Computed values

Formula & Symmetry & Case & Method & Remark & Result \\
\hline
clean (0001) facet of Ru & - & reaction SiH3(NiPr2) → SiH3* + NiPr2* (SiH3(NiPr2) = (diisopropylamino)silane) at a full inhibitor layer of butanethiol (bound by BuSH → C4H9S* + ½ H2; 5.7 per nm²), 10 Pa gas pressure, 1.57 nm² cell & transition-state theory on rev-vdW-DF2//r²SCAN+rVV10 & not checked against measurements; from a constrained structure, not a true saddle; the inhibitors move aside, over an unknown barrier; with estimated vibrations & common logarithm of the forward reaction rate coefficient (per second, from the adsorbed state) at 250 °C -42.3 \\
α-cristobalite SiO$_{2}$(101) surface with 4.9 single silanol groups per nm² & - & Hf atom (in C6H15HfO3; bonded to 3 O, and to 2 O of the surface) of the adsorbed product of the step O-Hf(OiPr)3* + H2O → O-Hf(OH)(OiPr)2* + iPrOH (earlier: Hf(OiPr)4 monomer binds at O-H and loses OiPr as iPrOH), θ = 0.61 nm⁻² & r²SCAN on r²SCAN+rVV10 geometries & the product may have lower forms & ground-state Bader charge of Hf 2.59 e; net Bader charge of the core-ionized hafnium atom, core-hole charge included 2.74 e; adsorbate Bader electron gain in the core-hole state (overstates charge transfer) 0.28 \\
gaseous VI2 & - & name: vanadium diiodide & CCSD(T)//ωB97X-D3(BJ) & not checked against measurements; spin-contaminated & adiabatic IP 8.51 eV \\
amorphous InGaZnO$_{4}$ & - & O atom (bonded to 1 In, 1 Ga and 1 Zn; 3.96 Å from the defect) at interstitial H (charge +1; as a hydroxyl; nearest metals Zn at 2.3 Å, Zn at 2.6 Å, Zn at 2.6 Å, Zn at 2.7 Å and Ga at 2.8 Å) & DFT-r2SCAN & such values missed their lab check; a learned potential made the glass & ¹⁷O QCC (C_Q) 4.78 MHz; η$_{Q}$ 0.56 \\
clean 2×1-reconstructed Si(001) surface & - & band of the bend of SiH bonded to three Si (2 modes per cell) at the reacting site after the step SiH4(g) → SiH3* + H* (at the two atoms of one dimer (bare Si and bare Si)), 2.4 nm² surface cell & r²SCAN+rVV10 & the product may have lower forms & intensity-weighted centroid of the harmonic frequencies 618 1/cm; harmonic frequency ω of the deuterated analog (D for H) 466 1/cm \\
AlH(EtCp) adsorbed on Al-terminated RuAl(100) & - & - & rev-vdW-DF2 & - & minimum bond length from adsorbed-species aluminum to surface ruthenium 2.43 angstrom; nearest-neighbour distance from adsorbate Al to surface Al 2.55 angstrom; minimum bond length from adsorbed-species hydrogen to surface aluminum 1.79 angstrom; max. C-C bond length (adsorbate) 1.53 angstrom; longest Al–C bond in the adsorbed species 2.18 angstrom; Al-H bond length of the adsorbed species 1.76 angstrom \\
HfO2 & Pca21 & Mg on Hf's site next to N on O's site, in its lowest form at each charge & DD-r²SCAN & not checked against measurements & relaxation volume in charge state +3 with the Fermi level at the valence band maximum 6.7 Å^3; relaxation volume for q = +3, E$_{F}$ at the CBM 12.1 Å^3; gradient of formation energy against tensile biaxial strain, (001) plane, charge +3, p-type limit (E$_{F}$ at VBM) -95 meV/%; strain coefficient of the formation energy for uniaxial stress along [100], tension positive, charge state q = +3, E$_{F}$ = VBM -58 meV/% \\
B-tantala & C2/c, monoclinic & $\mathrm{F_{i}}$ & DFT-HSE06 & - & r$_{min}$(F–Ta), charge state q = -1 2.05 angstrom \\
baddeleyite (zirconium dioxide) & - & $\mathrm{Va_{Zr}}$, spin-polarized, total moment 1 μB at charge state -1 and 0 μB at charge state -2, not the lowest-energy structure but a metastable one at charge state -1 & DFT-r2SCAN & one charge is never the lowest (negative U); such values missed their lab check & effective harmonic phonon energy of the q = -1 potential energy curve in the -1/-2 configuration coordinate diagram 25 meV; relaxation energy in charge state -2, from the equilibrium geometry of charge state -1 1.44 eV; Huang–Rhys factor in charge state -2, starting from the geometry of charge state -1 39; effective harmonic phonon energy of the q = -2 potential energy curve in the -1/-2 configuration coordinate diagram 32 meV; PL band width W(0 K) for electron capture by the -1 state 0.51 eV \\
transition state for the gas-phase protolysis reaction AlCl3 + HCOOH → Al(HCOO)Cl2 + HCl & - & singlet path & ωB97X-D3(BJ) & - & breaking aluminum–chlorine bond distance 2.50 angstrom; order of the breaking aluminum-chlorine bond from Mayer analysis 0.43; breaking hydrogen–oxygen bond distance 2.20 angstrom; order of the breaking hydrogen-oxygen bond from Mayer analysis 0.00; length of the developing aluminum–oxygen bond 1.81 angstrom; Mayer bond order (MBO) of the Al–O bond being formed 1.09 \\
gas-phase dissociative ionization e⁻ + GeMe3(OH) → GeMe3 + OH⁺ + 2 e⁻ & - & - & r²SCAN-D4//ωB97X-D3(BJ) & not checked against measurements & thermochemical threshold at 0 K 17.39 eV \\
Langmuir–Hinshelwood reaction between Mo(NH$_{2}$)I$_{2}$* and H* giving Mo(NH$_{2}$)I* and HI* on Mo/N-terminated beta-Mo$_{2}$N(001) & - & - & RPBE//rev-vdW-DF2 & this method puts whole depositions too far uphill; the program warned about an electronic state & reaction energy at infinite separation of the adsorbed species 1.61 eV \\
manganese substituted for molybdenum at the (112)[1-10] symmetrical tilt grain boundary in C11b-structured MoSi$_{2}$ & - & area per solute atom of 0.82 nm² & DFT-PBEsol & not checked against measurements & minimum segregation energy over all sites, relative to a substitutional site in bulk MoSi$_{2}$ (negative if bound) -0.25 eV \\
5-atom W nanocluster on bare Si-Co-Si-terminated CoSi$_{2}$(111) & - & - & r²SCAN+rVV10 & this method missed its lab check; reactions weren't searched for, so a lower one may exist & energy of the surface-bond-breaking configuration relative to the lowest-energy intact configuration -0.19 eV \\
cyclic adsorbate cyclo[C(CH$_{3}$)(O)CHCHCHCHCH] on a Mo(110) slab & - & - & rev-vdW-DF2 & - & minimum bond length from adsorbed-species oxygen to surface molybdenum 2.11 angstrom; minimum bond length from adsorbed-species carbon to surface molybdenum 2.21 angstrom; max. C-C bond length (adsorbate) 1.53 angstrom; C-O bond length of the adsorbed species 1.50 angstrom \\
hydroxylated α-Al2O3(0001), with 15.3 bridging OH per nm² & - & band of the O-H stretch of hydrogen-bonded OH bonded to two Al (the 4th highest in wavenumber of 4 such; one mode per cell) at the reacting site before the step O-H* + O-MoF5* → (O)2MoF4* + HF (earlier: MoF6 binds at O-H and loses F as HF), 1.4 nm² cell & r²SCAN+rVV10 & not checked against measurements & absolute IR intensity A per cell (E-field perpendicular to the surface) 0.2 km/mol \\
gas-phase dissociation SiMe3(OCH2CF3) → SiMe2(OCH2CF3) + CH3 & - & - & PBE0-D3(BJ)//ωB97X-D3(BJ) & not checked against measurements & bond cleavage energy at 0 K 3.84 eV \\
amorphous In-Ga-Zn-O (In:Ga:Zn = 2:1:2) & - & O atom (bonded to 1 Ga and 2 Zn at 1.82 to 1.96 Å), defect-free, melt-quenched sample 2 & DFT-r2SCAN & such values missed their lab check; a learned potential made the glass & ¹⁷O QCC (C_Q) -3.68 MHz; η$_{Q}$ 0.89 \\
gas-phase reaction AlFI2 → AlFI + I & - & - & CCSD(T)//PBE0-D3(BJ) & not checked against measurements & ΔH$_{rxn}$ at 298 K 330.5 kJ/mol \\
single Co adatom on a pseudomorphic Co monolayer on Cu(111) & - & - & transition-state theory on RPBE with PBEsol's prefactor & not checked against measurements; the added element's arrangement is assumed & k$_{hop}$ per path along the easiest direction (T = 25 °C) 7.1e+10 s⁻¹ \\
2H-tungsten diselenide & P6$_{3}$/mmc, hexagonal & $\mathrm{H_{i}}$, 2H polytype, at the measured lattice, charge +1, D3h symmetry, local vibrational mode: the highest of 2, 2-fold degenerate & DFT-HSE06 & - & harmonic vibrational wavenumber 1370 1/cm \\
ordered Ge$_{0.25}$Si$_{0.75}$ & P-4m2, tetragonal & $\mathrm{N_{i}}$, ordered alloy & DD-RSH-CAM & - & r$_{min}$(N–Si), charge state q = +1 1.71 angstrom; r$_{min}$(N–Si), charge state q = 0 1.74 angstrom; r$_{min}$(N–Si), charge state q = -1 1.64 angstrom \\
the reaction chd* → cyclo[CH2CHCHCHCHCH]* + H* on W(110) & - & chd: 1,3-cyclohexadiene & optB88-vdW//rev-vdW-DF2 & the same calculation in rev-vdW-DF2 missed its lab check & forward barrier E$_{a}$,fwd, referenced to the adsorbed reactant 0.22 eV; apparent activation energy relative to the gas-phase reactant -2.26 eV \\
amorphous In-Ga-Zn-O (In:Ga:Zn = 1:1:4) & - & O atom (bonded to 1 Ga and 3 Zn; 3.12 Å from the defect) at an O vacancy holding one H (charge -1; as H on metal; the missing O was bonded to 1 In, 1 Ga and 1 Zn; nearest metals Ga at 2.0 Å, In at 2.1 Å, Zn at 2.4 Å, In at 3.2 Å and Zn at 3.5 Å) & DFT-r2SCAN & not checked against measurements; a learned potential made the glass; it may ionize in a larger cell; metals trap two of the electrons, and in HSE06 such forms are almost never as stable as charge +1; without the cell's charged background, about 0.2 eV higher per unit of positive charge; with the core hole its sign may differ & initial-state ΔBE(O 1s) vs. the O mean in the defect-free film 0.87 eV; initial-state O 1s core-level shift (CLS) from the same atom's binding energy in the pristine structure 0.23 eV \\
the gas-phase dissociation SeHMe⁻ (in loosely held pieces) → SeH⁻ + CH3 & - & - & ωB97M-V//ωB97X-D3(BJ) & not checked against measurements; the ion is at best metastable & D(0 K) 0.06 eV \\
amorphous Ga$_{2}$O$_{3}$ & - & Ga atom (bonded to 5 O at 1.87 to 2.16 Å), defect-free, melt-quenched sample 1 & r²SCAN with semicore states & such values missed their lab check; a learned potential made the glass; the sign means little, as η is near 1 & ⁷¹Ga QCC (C_Q) 19.0 MHz \\
wurtzite ZnO doped with 8.33% Ca on the cation sites & - & (0001) layer biaxially strained by +2%, one Zn$_{44}$Ca$_{4}$O$_{48}$ quasirandom cell, no configurational averaging & r²SCAN+rVV10 & - & average Born effective charge of Zn perpendicular to the c axis 2.10 e; average Born effective charge of Zn, ∥ c 2.10 e; average Born effective charge of Ca perpendicular to the c axis 2.25 e; average Born effective charge of Ca, ∥ c 2.40 e; average Born effective charge of O perpendicular to the c axis -2.11 e; average Born effective charge of O, ∥ c -2.13 e \\
amorphous In-Ga-Zn-O (In:Ga:Zn = 1:3:2) & - & O atom (bonded to 3 Ga; 2.53 Å from the defect) at interstitial H (charge -1; as a hydroxyl; nearest metals Zn at 2.3 Å, Ga at 2.4 Å, Ga at 2.4 Å, In at 2.8 Å and In at 3.2 Å) & DFT-r2SCAN & not checked against measurements; a learned potential made the glass; metals trap two of the electrons, and in HSE06 such forms are almost never as stable as charge +1; includes a lasting rearrangement of the glass; without the cell's charged background, about 0.2 eV higher per unit of positive charge; with the core hole its sign may differ & initial-state ΔBE(O 1s) vs. the O mean in the defect-free film 0.47 eV; initial-state O 1s core-level shift (CLS) from the same atom's binding energy in the pristine structure -0.07 eV \\
the gas-phase dissociation TiCl4(SMe2) → TiCl3(SMe2) + Cl & - & - & r²SCAN-D4//ωB97X-D3(BJ) & not checked against measurements & bond cleavage energy at 0 K 3.60 eV \\
InGaZnO4 (R3m) with Hf on 11.1% of the Zn sites (1.4×10²¹ cm⁻³) & - & crystal with Ga and Zn in separate layers, periodic array of neutral dopants, at the undoped r2SCAN lattice, no spin-orbit coupling & TASK on r²SCAN geometries & not checked against measurements & E$_{F}$ − E$_{C}$ 1.767 eV \\
(100)-oriented orthorhombic Hf$_{0.5}$Zr$_{0.5}$O$_{2}$ on amorphous Al$_{2}$O$_{3}$ & - & O atom (bonded to 1 Al at 1.75 Å, 1 Zr at 2.12 Å and 1 Hf at 2.13 Å; at the interface) in a stack & PBEsol ΔSCF on HSE06 geometries & atoms' shifts narrowly missed their lab check; one small model of the interface; the alloy is an ordered stand-in & O 1s XPS chemical shift referenced to the mean line in the interior of the orthorhombic Hf$_{0.5}$Zr$_{0.5}$O$_{2}$ -0.05 eV; initial-state part of the O 1s shift (relative to the mean line inside the orthorhombic Hf0.5Zr0.5O2) -0.47 eV; final-state (screening) part of the O 1s shift (relative to the mean line inside the orthorhombic Hf0.5Zr0.5O2) 0.42 eV \\
Al(N(CH3)2)(Me-amd) adsorbed on Al-terminated θ-CuAl2(001) & - & Me-amd: N,N'-dimethylacetamidinate & rev-vdW-DF2 & this method missed its lab check & formation energy relative to Al(s), CH$_{4}$(g), NH$_{3}$(g) and H$_{2}$(g) 3.45 eV \\